Relaxed structures from a DFT study of TaBr5 adsorbed on Al-terminated Al3Ta(110) precovered with 17.9 Ta per nm²

They can include metastable forms and reference structures, such as a clean host or a free molecule. Learned potentials proposed many of the starting structures, and made any amorphous part.

A slab (Al66Br5Ta44), relaxed in rev-vdW-DF2 with the first 48 atoms held:
115
Lattice="10.8783 0 0 -2.7196 12.8247 0 0 0 30" pbc="T T F"
Al 1.36 2.138 6
Al 4.079 2.138 6
Al 6.799 2.138 6
Al 9.518 2.138 6
Al -1.36 6.412 6
Al 1.36 6.412 6
Al 4.079 6.412 6
Al 6.799 6.412 6
Al -1.36 10.687 6
Al 1.36 10.687 6
Al 4.079 10.687 6
Al 6.799 10.687 6
Al 0 0 7.36
Ta 2.72 0 7.36
Al 5.439 0 7.36
Ta 8.159 0 7.36
Ta 0 4.275 7.36
Al 2.72 4.275 7.36
Ta 5.439 4.275 7.36
Al 8.159 4.275 7.36
Al 0 8.55 7.36
Ta 2.72 8.55 7.36
Al 5.439 8.55 7.36
Ta 8.159 8.55 7.36
Al 1.36 2.138 8.72
Al 4.079 2.138 8.72
Al 6.799 2.138 8.72
Al 9.518 2.138 8.72
Al -1.36 6.412 8.72
Al 1.36 6.412 8.72
Al 4.079 6.412 8.72
Al 6.799 6.412 8.72
Al -1.36 10.687 8.72
Al 1.36 10.687 8.72
Al 4.079 10.687 8.72
Al 6.799 10.687 8.72
Ta 0 0 10.079
Al 2.72 0 10.079
Ta 5.439 0 10.079
Al 8.159 0 10.079
Al 0 4.275 10.079
Ta 2.72 4.275 10.079
Al 5.439 4.275 10.079
Ta 8.159 4.275 10.079
Ta 0 8.55 10.079
Al 2.72 8.55 10.079
Ta 5.439 8.55 10.079
Al 8.159 8.55 10.079
Al 4.074 6.407 11.446
Al -1.363 10.678 11.419
Al 1.361 10.684 11.431
Al 4.083 10.696 11.444
Al 6.803 10.692 11.436
Al 1.364 2.149 11.534
Al 4.067 2.138 11.462
Al 6.801 2.141 11.453
Al 9.531 2.151 11.463
Al 1.358 6.415 11.451
Al 6.796 6.403 11.46
Al 9.515 6.406 11.455
Ta 0.009 12.781 12.741
Al 5.44 0.017 12.777
Ta 8.179 0.015 12.806
Al 0.03 0.053 12.776
Ta 0.002 4.313 12.819
Al 2.706 4.267 12.814
Ta 5.425 4.268 12.819
Al 8.159 4.271 12.796
Al -0.006 8.533 12.768
Al 5.435 8.535 12.757
Ta 8.147 8.536 12.794
Ta 2.717 8.562 12.79
Al -1.427 10.637 14.134
Al 3.929 2.14 14.228
Al 6.774 2.132 14.209
Al 9.594 2.161 14.215
Al 9.463 6.436 14.222
Al 1.362 6.485 14.237
Al 4.076 6.453 14.209
Al 1.366 10.65 14.151
Al 4.061 10.724 14.193
Al 6.739 10.653 14.158
Al 6.774 6.41 14.252
Al 1.313 2.133 15.399
Ta 5.376 8.617 15.428
Ta 5.456 0.011 15.477
Ta 8.134 4.234 15.516
Ta 2.722 4.425 15.546
Ta -0.08 8.58 15.473
Ta -0.031 12.618 15.517
Ta 8.049 12.678 15.46
Ta 8.102 0.041 15.715
Ta 5.427 4.247 15.722
Ta -0.016 4.467 15.667
Ta 2.66 8.616 15.679
Ta 8.097 8.575 15.697
Ta 3.687 1.943 17.037
Ta 9.742 2.095 16.98
Ta 4.079 10.6 17.045
Ta 6.76 2.149 17.067
Ta 6.936 6.285 17.106
Ta -1.314 6.536 17.084
Ta 4.249 6.739 17.076
Ta -1.354 10.539 17.128
Ta 1.373 10.829 17.064
Ta 6.811 10.777 17.06
Ta 1.554 6.365 17.248
Ta 1.325 0.476 17.762
Ta 1.384 3.367 17.969
Ta 3.976 4.364 18.205
Br 5.354 2.16 19.313
Br -0.072 6.813 19.38
Br -0.314 1.821 19.512
Br 5.662 6.348 19.477
Br 2.363 4.204 20.334

A slab (Al66Br5Ta44), relaxed in rev-vdW-DF2 with the first 48 atoms held:
115
Lattice="10.8783 0 0 -2.7196 12.8247 0 0 0 30" pbc="T T F"
Al 1.36 2.138 6
Al 4.079 2.138 6
Al 6.799 2.138 6
Al 9.518 2.138 6
Al -1.36 6.412 6
Al 1.36 6.412 6
Al 4.079 6.412 6
Al 6.799 6.412 6
Al -1.36 10.687 6
Al 1.36 10.687 6
Al 4.079 10.687 6
Al 6.799 10.687 6
Al 0 0 7.36
Ta 2.72 0 7.36
Al 5.439 0 7.36
Ta 8.159 0 7.36
Ta 0 4.275 7.36
Al 2.72 4.275 7.36
Ta 5.439 4.275 7.36
Al 8.159 4.275 7.36
Al 0 8.55 7.36
Ta 2.72 8.55 7.36
Al 5.439 8.55 7.36
Ta 8.159 8.55 7.36
Al 1.36 2.138 8.72
Al 4.079 2.138 8.72
Al 6.799 2.138 8.72
Al 9.518 2.138 8.72
Al -1.36 6.412 8.72
Al 1.36 6.412 8.72
Al 4.079 6.412 8.72
Al 6.799 6.412 8.72
Al -1.36 10.687 8.72
Al 1.36 10.687 8.72
Al 4.079 10.687 8.72
Al 6.799 10.687 8.72
Ta 0 0 10.079
Al 2.72 0 10.079
Ta 5.439 0 10.079
Al 8.159 0 10.079
Al 0 4.275 10.079
Ta 2.72 4.275 10.079
Al 5.439 4.275 10.079
Ta 8.159 4.275 10.079
Ta 0 8.55 10.079
Al 2.72 8.55 10.079
Ta 5.439 8.55 10.079
Al 8.159 8.55 10.079
Al -1.357 6.407 11.43
Al 1.361 6.418 11.423
Al 4.079 6.411 11.433
Al 6.798 6.403 11.444
Al -1.359 10.685 11.428
Al 1.364 10.694 11.444
Al 6.803 10.694 11.443
Al 1.36 2.135 11.523
Al 4.071 2.122 11.464
Al 6.798 2.129 11.467
Al 9.532 2.141 11.466
Al 4.083 10.703 11.465
Al 0.006 8.561 12.748
Al 0.015 0.025 12.787
Al 5.436 0.007 12.84
Ta 8.17 0.009 12.846
Al 2.708 4.242 12.771
Al 8.163 4.246 12.785
Ta 0.008 4.31 12.786
Ta 5.423 4.252 12.813
Ta 8.159 8.536 12.771
Ta 2.733 8.574 12.781
Al 5.447 8.565 12.774
Ta 0.002 12.791 12.777
Al 9.485 6.441 14.139
Al 1.398 6.48 14.135
Al 4.003 2.115 14.232
Al 9.596 2.149 14.23
Al 6.802 6.388 14.195
Al 4.117 6.463 14.154
Al -1.378 10.631 14.164
Al 1.392 10.65 14.192
Al 6.768 10.657 14.187
Al 6.806 2.122 14.27
Al 4.103 10.708 14.284
Al 1.354 2.164 15.133
Ta 8.157 4.279 15.493
Ta 2.77 4.452 15.454
Ta -0.021 8.514 15.451
Ta 5.467 8.524 15.483
Ta 8.134 12.687 15.485
Ta 5.489 -0.001 15.646
Ta 0.013 4.539 15.595
Ta 8.131 8.526 15.648
Ta 0.021 12.647 15.592
Ta 5.447 4.26 15.664
Ta 2.734 8.562 15.663
Ta 8.139 0.054 15.804
Ta 3.673 2.176 17.004
Ta 9.928 2.175 17.004
Ta 6.854 6.302 17.039
Ta 4.084 6.424 17.027
Ta 6.785 2.266 17.143
Ta -1.341 6.503 17.06
Ta 1.401 6.588 17.141
Ta -1.387 10.502 17.065
Ta 1.273 10.575 17.076
Ta 6.798 10.678 17.051
Ta 4.013 10.545 17.187
Ta 1.367 0.795 17.702
Ta 1.366 3.557 17.713
Ta 6.967 0.015 18.727
Br 5.054 1.985 19.237
Br 8.584 2.2 19.235
Br 2.394 10.899 19.437
Br 5.919 10.797 19.47
Br 6.952 0.195 21.36

A slab (Al66Br5Ta44), relaxed in rev-vdW-DF2 with the first 48 atoms held:
115
Lattice="10.8783 0 0 -2.7196 12.8247 0 0 0 30" pbc="T T F"
Al 1.36 2.138 6
Al 4.079 2.138 6
Al 6.799 2.138 6
Al 9.518 2.138 6
Al -1.36 6.412 6
Al 1.36 6.412 6
Al 4.079 6.412 6
Al 6.799 6.412 6
Al -1.36 10.687 6
Al 1.36 10.687 6
Al 4.079 10.687 6
Al 6.799 10.687 6
Al 0 0 7.36
Ta 2.72 0 7.36
Al 5.439 0 7.36
Ta 8.159 0 7.36
Ta 0 4.275 7.36
Al 2.72 4.275 7.36
Ta 5.439 4.275 7.36
Al 8.159 4.275 7.36
Al 0 8.55 7.36
Ta 2.72 8.55 7.36
Al 5.439 8.55 7.36
Ta 8.159 8.55 7.36
Al 1.36 2.138 8.72
Al 4.079 2.138 8.72
Al 6.799 2.138 8.72
Al 9.518 2.138 8.72
Al -1.36 6.412 8.72
Al 1.36 6.412 8.72
Al 4.079 6.412 8.72
Al 6.799 6.412 8.72
Al -1.36 10.687 8.72
Al 1.36 10.687 8.72
Al 4.079 10.687 8.72
Al 6.799 10.687 8.72
Ta 0 0 10.079
Al 2.72 0 10.079
Ta 5.439 0 10.079
Al 8.159 0 10.079
Al 0 4.275 10.079
Ta 2.72 4.275 10.079
Al 5.439 4.275 10.079
Ta 8.159 4.275 10.079
Ta 0 8.55 10.079
Al 2.72 8.55 10.079
Ta 5.439 8.55 10.079
Al 8.159 8.55 10.079
Al 1.363 6.416 11.431
Al 9.516 6.412 11.44
Al -1.358 10.683 11.423
Al 1.361 10.689 11.439
Al 6.8 10.69 11.435
Al 1.36 2.138 11.532
Al 4.065 2.132 11.467
Al 6.799 2.145 11.458
Al 9.529 2.15 11.46
Al 4.074 6.405 11.452
Al 6.793 6.404 11.457
Al 4.081 10.689 11.452
Al -0.004 8.543 12.744
Al 0.017 0.029 12.767
Al 5.436 0.02 12.789
Ta 8.174 0.014 12.807
Al 2.696 4.243 12.802
Ta 0.001 4.322 12.761
Ta 5.422 4.265 12.815
Al 8.165 4.277 12.834
Al 5.435 8.54 12.786
Ta 8.145 8.542 12.779
Ta 2.725 8.551 12.794
Ta -0.001 12.785 12.793
Al -1.366 10.629 14.145
Al 3.984 2.118 14.224
Al 6.81 2.157 14.223
Al 9.662 2.169 14.219
Al 4.117 6.428 14.215
Al 6.79 6.397 14.239
Al 1.382 6.459 14.172
Al 9.476 6.46 14.193
Al 1.416 10.65 14.166
Al 4.086 10.683 14.213
Al 6.763 10.655 14.169
Al 1.389 2.107 15.354
Ta 0.06 8.565 15.438
Ta 8.142 12.647 15.449
Ta 5.474 0.003 15.513
Ta 2.746 4.415 15.514
Ta 5.426 8.565 15.521
Ta 8.125 0.045 15.641
Ta 8.153 4.285 15.609
Ta -0.017 4.474 15.594
Ta 8.099 8.597 15.644
Ta 0.035 12.574 15.638
Ta 5.446 4.216 15.718
Ta 2.777 8.517 15.706
Ta 9.916 1.98 17.008
Ta 3.862 2.072 16.994
Ta 4.121 10.73 17.038
Ta 6.768 2.064 17.067
Ta 4.044 6.366 17.11
Ta 6.705 6.436 17.082
Ta 1.232 6.452 17.145
Ta -1.415 6.839 17.122
Ta -1.316 10.505 17.107
Ta 1.365 10.517 17.07
Ta 6.824 10.787 17.089
Ta 1.322 0.615 17.81
Ta 1.435 3.501 17.89
Ta 9.621 4.418 18.095
Br 8.258 2.269 19.284
Br 2.605 5.691 19.385
Br 8.319 11.338 19.389
Br 7.967 6.33 19.463
Br 2.959 1.933 19.552

A slab (Al66Br5Ta44), relaxed in rev-vdW-DF2 with the first 48 atoms held:
115
Lattice="10.8783 0 0 -2.7196 12.8247 0 0 0 30" pbc="T T F"
Al 1.36 2.138 6
Al 4.079 2.138 6
Al 6.799 2.138 6
Al 9.518 2.138 6
Al -1.36 6.412 6
Al 1.36 6.412 6
Al 4.079 6.412 6
Al 6.799 6.412 6
Al -1.36 10.687 6
Al 1.36 10.687 6
Al 4.079 10.687 6
Al 6.799 10.687 6
Al 0 0 7.36
Ta 2.72 0 7.36
Al 5.439 0 7.36
Ta 8.159 0 7.36
Ta 0 4.275 7.36
Al 2.72 4.275 7.36
Ta 5.439 4.275 7.36
Al 8.159 4.275 7.36
Al 0 8.55 7.36
Ta 2.72 8.55 7.36
Al 5.439 8.55 7.36
Ta 8.159 8.55 7.36
Al 1.36 2.138 8.72
Al 4.079 2.138 8.72
Al 6.799 2.138 8.72
Al 9.518 2.138 8.72
Al -1.36 6.412 8.72
Al 1.36 6.412 8.72
Al 4.079 6.412 8.72
Al 6.799 6.412 8.72
Al -1.36 10.687 8.72
Al 1.36 10.687 8.72
Al 4.079 10.687 8.72
Al 6.799 10.687 8.72
Ta 0 0 10.079
Al 2.72 0 10.079
Ta 5.439 0 10.079
Al 8.159 0 10.079
Al 0 4.275 10.079
Ta 2.72 4.275 10.079
Al 5.439 4.275 10.079
Ta 8.159 4.275 10.079
Ta 0 8.55 10.079
Al 2.72 8.55 10.079
Ta 5.439 8.55 10.079
Al 8.159 8.55 10.079
Al -1.357 6.413 11.436
Al 1.36 6.42 11.424
Al 4.079 6.412 11.441
Al -1.36 10.688 11.435
Al 1.359 10.692 11.446
Al 1.36 2.135 11.538
Al 4.067 2.124 11.457
Al 6.798 2.131 11.451
Al 9.533 2.145 11.456
Al 6.797 6.411 11.456
Al 4.083 10.693 11.459
Al 6.798 10.689 11.451
Al 0.011 0.004 12.773
Al 5.43 -0.001 12.797
Ta 8.173 0.003 12.832
Ta 0.012 4.32 12.794
Al 2.718 4.257 12.775
Ta 5.435 4.261 12.8
Al 8.172 4.269 12.763
Ta 8.154 8.544 12.766
Al -0.006 8.559 12.752
Ta 2.725 8.56 12.783
Al 5.441 8.553 12.815
Ta -0.012 12.784 12.813
Al 1.378 6.469 14.143
Al 3.953 2.094 14.198
Al 6.802 2.106 14.21
Al 9.629 2.168 14.185
Al 4.102 6.43 14.186
Al 9.46 6.432 14.163
Al -1.406 10.634 14.184
Al 1.375 10.657 14.189
Al 4.051 10.71 14.236
Al 6.761 6.378 14.254
Al 6.727 10.649 14.258
Al 1.354 2.135 15.199
Ta -0.006 8.529 15.444
Ta 5.424 0.025 15.52
Ta 8.141 4.246 15.452
Ta 2.73 4.418 15.469
Ta 8.084 12.717 15.457
Ta 5.427 4.146 15.626
Ta 0.02 4.553 15.64
Ta 5.359 8.53 15.569
Ta 8.07 8.528 15.623
Ta 8.09 0.037 15.707
Ta 2.688 8.516 15.656
Ta -0.013 12.556 15.699
Ta 3.671 2.142 16.95
Ta 9.863 2.163 16.916
Ta 6.899 2.327 17.073
Ta 4.111 6.42 17.063
Ta 1.377 6.538 17.137
Ta 9.383 6.688 17.104
Ta 1.39 10.643 17.076
Ta 4.04 10.657 17.072
Ta 6.851 10.894 17.239
Ta -1.406 10.226 17.302
Ta 6.866 5.535 17.532
Ta 1.267 0.781 17.731
Ta 1.351 3.525 17.745
Ta 6.834 8.25 18.001
Br 7.233 3.571 19.375
Br -1.553 8.321 19.354
Br 5.292 10.332 19.438
Br 5.178 6.617 19.522
Br -2.307 11.818 19.47

A slab (Al66Br5Ta44), relaxed in rev-vdW-DF2 with the first 48 atoms held:
115
Lattice="10.8783 0 0 -2.7196 12.8247 0 0 0 30" pbc="T T F"
Al 1.36 2.138 6
Al 4.079 2.138 6
Al 6.799 2.138 6
Al 9.518 2.138 6
Al -1.36 6.412 6
Al 1.36 6.412 6
Al 4.079 6.412 6
Al 6.799 6.412 6
Al -1.36 10.687 6
Al 1.36 10.687 6
Al 4.079 10.687 6
Al 6.799 10.687 6
Al 0 0 7.36
Ta 2.72 0 7.36
Al 5.439 0 7.36
Ta 8.159 0 7.36
Ta 0 4.275 7.36
Al 2.72 4.275 7.36
Ta 5.439 4.275 7.36
Al 8.159 4.275 7.36
Al 0 8.55 7.36
Ta 2.72 8.55 7.36
Al 5.439 8.55 7.36
Ta 8.159 8.55 7.36
Al 1.36 2.138 8.72
Al 4.079 2.138 8.72
Al 6.799 2.138 8.72
Al 9.518 2.138 8.72
Al -1.36 6.412 8.72
Al 1.36 6.412 8.72
Al 4.079 6.412 8.72
Al 6.799 6.412 8.72
Al -1.36 10.687 8.72
Al 1.36 10.687 8.72
Al 4.079 10.687 8.72
Al 6.799 10.687 8.72
Ta 0 0 10.079
Al 2.72 0 10.079
Ta 5.439 0 10.079
Al 8.159 0 10.079
Al 0 4.275 10.079
Ta 2.72 4.275 10.079
Al 5.439 4.275 10.079
Ta 8.159 4.275 10.079
Ta 0 8.55 10.079
Al 2.72 8.55 10.079
Ta 5.439 8.55 10.079
Al 8.159 8.55 10.079
Al -1.36 6.409 11.443
Al 1.361 6.416 11.444
Al -1.357 10.682 11.412
Al 1.363 10.686 11.437
Al 6.8 10.691 11.431
Al 1.367 2.147 11.53
Al 4.069 2.137 11.463
Al 6.801 2.143 11.455
Al 9.531 2.153 11.463
Al 4.072 6.407 11.45
Al 6.792 6.403 11.454
Al 4.081 10.691 11.454
Al 0.026 0.048 12.757
Al 5.442 0.016 12.788
Ta 8.181 0.009 12.806
Ta 0.003 4.318 12.783
Al 2.7 4.261 12.818
Ta 5.425 4.264 12.814
Al 8.167 4.275 12.824
Al -0.004 8.542 12.761
Al 5.433 8.538 12.781
Ta 8.144 8.542 12.769
Ta 2.722 8.555 12.803
Ta 0.008 12.785 12.766
Al -1.386 10.633 14.113
Al 3.974 2.131 14.206
Al 6.808 2.147 14.216
Al 9.632 2.169 14.236
Al 4.093 6.43 14.21
Al 6.768 6.403 14.228
Al 1.359 6.465 14.206
Al 9.47 6.456 14.203
Al 1.407 10.642 14.166
Al 6.753 10.649 14.159
Al 4.058 10.68 14.227
Al 1.367 2.113 15.294
Ta 8.123 12.648 15.431
Ta 5.456 0.023 15.523
Ta 0.023 8.605 15.474
Ta 5.392 8.572 15.5
Ta 8.107 4.276 15.576
Ta 2.728 4.426 15.559
Ta -0.05 4.459 15.641
Ta 8.086 8.598 15.621
Ta 0.013 12.574 15.573
Ta 5.395 12.815 15.629
Ta 5.428 4.199 15.711
Ta 2.721 8.504 15.726
Ta 9.894 1.937 17.032
Ta 3.836 2.046 16.969
Ta 6.819 2.096 17.06
Ta 6.71 6.396 17.076
Ta 4.057 6.465 17.066
Ta 9.409 6.79 17.1
Ta -1.401 10.503 17.109
Ta 1.379 10.666 17.062
Ta 4.06 10.715 17.086
Ta 6.821 10.766 17.103
Ta 1.223 6.357 17.205
Ta 1.363 0.523 17.76
Ta 1.391 3.369 17.874
Ta 9.635 4.387 18.16
Br 8.245 2.224 19.312
Br 5.397 10.756 19.385
Br 2.985 1.873 19.528
Br 7.955 6.323 19.462
Br 0.919 5.241 19.763

A slab (Al66Ta43), relaxed in rev-vdW-DF2 with the first 48 atoms held:
109
Lattice="10.8783 0 0 -2.7196 12.8247 0 0 0 30" pbc="T T F"
Al 1.36 2.138 6
Al 4.079 2.138 6
Al 6.799 2.138 6
Al 9.518 2.138 6
Al -1.36 6.412 6
Al 1.36 6.412 6
Al 4.079 6.412 6
Al 6.799 6.412 6
Al -1.36 10.687 6
Al 1.36 10.687 6
Al 4.079 10.687 6
Al 6.799 10.687 6
Al 0 0 7.36
Ta 2.72 0 7.36
Al 5.439 0 7.36
Ta 8.159 0 7.36
Ta 0 4.275 7.36
Al 2.72 4.275 7.36
Ta 5.439 4.275 7.36
Al 8.159 4.275 7.36
Al 0 8.55 7.36
Ta 2.72 8.55 7.36
Al 5.439 8.55 7.36
Ta 8.159 8.55 7.36
Al 1.36 2.138 8.72
Al 4.079 2.138 8.72
Al 6.799 2.138 8.72
Al 9.518 2.138 8.72
Al -1.36 6.412 8.72
Al 1.36 6.412 8.72
Al 4.079 6.412 8.72
Al 6.799 6.412 8.72
Al -1.36 10.687 8.72
Al 1.36 10.687 8.72
Al 4.079 10.687 8.72
Al 6.799 10.687 8.72
Ta 0 0 10.079
Al 2.72 0 10.079
Ta 5.439 0 10.079
Al 8.159 0 10.079
Al 0 4.275 10.079
Ta 2.72 4.275 10.079
Al 5.439 4.275 10.079
Ta 8.159 4.275 10.079
Ta 0 8.55 10.079
Al 2.72 8.55 10.079
Ta 5.439 8.55 10.079
Al 8.159 8.55 10.079
Al -1.358 6.411 11.444
Al 1.36 6.422 11.429
Al 4.078 6.412 11.439
Al -1.359 10.678 11.43
Al 1.359 10.689 11.445
Al 6.802 10.689 11.439
Al 1.361 2.138 11.528
Al 4.069 2.129 11.457
Al 6.8 2.138 11.453
Al 9.53 2.146 11.457
Al 6.796 6.404 11.455
Al 4.083 10.695 11.455
Al 0.013 0.022 12.774
Al 5.434 0.011 12.8
Ta 8.178 0.011 12.814
Ta 0.011 4.314 12.784
Al 2.71 4.256 12.774
Ta 5.423 4.264 12.814
Al 8.166 4.264 12.8
Al 0.001 8.55 12.77
Ta 8.152 8.532 12.779
Ta 2.728 8.567 12.78
Al 5.44 8.55 12.784
Ta -0.008 12.786 12.785
Al 3.987 2.115 14.194
Al 6.801 2.137 14.202
Al 9.615 2.161 14.193
Al 6.792 6.395 14.234
Al 1.386 6.48 14.163
Al 4.118 6.455 14.175
Al 9.479 6.45 14.185
Al -1.38 10.62 14.163
Al 1.403 10.65 14.186
Al 6.764 10.645 14.175
Al 4.09 10.705 14.234
Al 1.362 2.138 15.157
Ta 5.486 0.041 15.524
Ta 8.117 4.234 15.526
Ta 2.764 4.428 15.463
Ta 0.003 8.549 15.498
Ta 5.441 8.549 15.502
Ta 8.12 12.672 15.463
Ta -0.007 4.497 15.601
Ta 0.013 12.606 15.603
Ta 8.15 0.079 15.72
Ta 5.454 4.2 15.717
Ta 2.755 8.541 15.681
Ta 8.127 8.563 15.68
Ta 9.901 2.12 16.937
Ta 3.701 2.157 16.938
Ta 6.795 2.133 17.038
Ta 4.074 6.387 17.042
Ta 6.805 10.708 17.041
Ta 6.831 6.346 17.052
Ta -1.364 6.495 17.067
Ta 1.368 6.565 17.135
Ta -1.36 10.535 17.136
Ta 1.367 10.605 17.069
Ta 4.053 10.758 17.053
Ta 1.367 0.769 17.716
Ta 1.355 3.509 17.716
